DFT results

Task: estimate the BEEF-vdW result for a neutral Ni vacancy (site 2 of 2) in Ni3AgAl4 (space group P4/mmm) (32-atom cell).
Answer: DOS within ~0.4 eV of EF 0.340 states/eV per atom

Task: estimate the r2SCAN+SOC result for a Br_Cl center (next to 1 Cu) in CuPdCs2Cl6 (space group I4/mmm) (sublattice concentration 1/24).
Answer: DOS within ~0.4 eV of EF 0.259 states/eV per atom